According to ωB97X-D3(BJ), the reactant complex of the gas-phase abstraction Ir(EtCp)(cod) + OH → Ir(cyclo[C(CH2CH2)CHCHCHCH])(cod) + H2O (doublet; cod: 1,5-cyclooctadiene) has an entropy at 298 K and 1 bar relative to the separated reactants of -133.2 J/(mol K), a Ir-O distance (additional bond between the two reactants) of 2.18 Å, a Ir-O Mayer bond order (additional bond between the two reactants) of 0.67, a total Hirshfeld charge on the first reactant's atoms of 0.30 e and a net spin population on the first reactant's atoms of 0.80.
According to r2SCAN+rVV10, Fe adatom on free-standing O-doped 1H-MoTe₂ monolayer (one upper-face Te replaced by O) (relaxed adsorption geometry, approach from above, periodic sheet of 63 atoms) has a highest filled level relative to the vacuum (on the atom's side) of -4.31 eV and a lowest empty level relative to the vacuum (on the atom's side) of -3.98 eV.